Computed values

We ran HSE06 hybrid DFT on Ca3Y2Si3O12 (Pnma) and found that its calculated direct gap E$_{g}$^dir is 6.84 eV.
We ran r2SCAN meta-GGA on fluorite-type CoSi2 (Fm-3m) and found that its average vacancy-set energy is 1.84 eV.
We ran r²SCAN+rVV10 on orthorhombic SbSc$_{3}$Te$_{2}$ (Immm) and found that its bulk modulus B is 69 GPa.
When BiO(NO3) (Aem2) is calculated with r²SCAN+rVV10, the G is 22 GPa and the elastic modulus (E) is 57 GPa.
We ran r²SCAN+rVV10 on monoclinic FeSbSe (P2$_{1}$/c) and found that its ΔE$_{f}$ is -0.17 eV/atom.
We ran DD-r²SCANH with spin-orbit coupling on delta′-O$_{3}$SiSr (P2$_{1}$/c) and found that its calculated energy gap is 8.55 eV.
When a (013)-oriented surface of orthorhombic BiCdNa (Pnma) is calculated with r²SCAN+rVV10, the surface energy per unit area is 0.46 J m⁻².
When orthorhombic Ca$_{4}$O$_{10}$Ti$_{3}$ (Pbca) is calculated with r2SCAN meta-GGA, the bulk modulus B is 165 GPa.
We ran r2SCAN meta-GGA on Sc4Fe4Ge7 (I4/mmm) and found that its G is 74 GPa and its elastic modulus (E) is 182 GPa.
We ran r2SCAN meta-GGA on a (001)-oriented surface of orthorhombic Ga$_{9}$Lu$_{3}$Pd$_{2}$ (Immm) and found that its surface energy per unit area is 1.09 J m⁻².
When a neutral S vacancy in BaS3 (P-421m) (S-rich) is calculated with r²SCAN+rVV10, the defect formation energy is 0.91 eV.
When trigonal Mg$_{2}$O$_{8}$P$_{2}$Sr (P$\bar{3}$) is calculated with PBE0, the volume is 14.4 Å3/atom.